Computed values

CuAlGaSe4 in I-4 / PET-MAD-S 1.6 (machine-learned potential) / frequency of the lowest Γ-point optical mode (negative values denote imaginary frequencies): 79.46 cm-1
WSSe, sheet, +1% uniaxial strain in its plane, at right angles to a shortest lattice vector / PBE0@PBE / E_vac − E_VBM: 5.94 eV
wurtzite boron monophosphide / TASK / me*: 0.32 m₀; vs expt.: BP (zincblende, F-43m): electron mass 0.67 m_e (300 K)
Ta3FeS6 in P6_322, -0.5% uniaxial strain along [0001] / DFT (PBEsol) / unit-cell edge length a: 5.667 Å / c: 11.38 Å / density: 8.303 g/cc / average nearest-neighbor distance: 2.319 Å / shortest bond length from Ta to its first coordination sphere: 2.440 Å / maximum first-shell Ta–neighbour separation r_max: 2.475 Å; vs expt.: unstrained Ta3FeS6 (ordered 2s-NbS2 superstructure, P6322): a = 5.739, c = 12.289 Å (X-ray powder diffraction)
trigonal Se in P3221 / AM05 / Voigt–Reuss–Hill shear modulus: 14.83 GPa / E_Hill: 35.55 GPa / elastic stiffness constant C11: 24.79 GPa / elastic stiffness constant C12: 5.63 GPa / elastic stiffness constant C13: 18.64 GPa; vs expt.: shear modulus 6.46 GPa (gray), Young's modulus 23.4 GPa (trigonal, isotropic value calculated from elastic data), C11 18.7 GPa (hexagonal, single crystal, 300 K), C12 7.1 GPa (hexagonal, single crystal, 300 K), C13 26.2 GPa (hexagonal, single crystal, 300 K)
ordered AgGa0.5Al0.5S2 in Ama2 / DFT (PBEsol) / density: 4.355 g/cc / average nearest-neighbor distance: 2.297 Å / unit-cell edge length a: 7.843 Å / unit-cell parameter b: 7.958 Å / c: 10.77 Å
ordered In0.5Ga1.5O3 in Cm, at 1.5 GPa / GFN1-xTB (tight binding) / volume: 12.3 Å³/atom
1T-zirconium(IV) selenide, on the lattice of SnSe2 / PBE+D3(BJ) / elastic stiffness constant C33: 40.52 GPa / elastic stiffness constant C44: 13.67 GPa / polycrystalline Poisson's ratio ν (Hill average): 0.184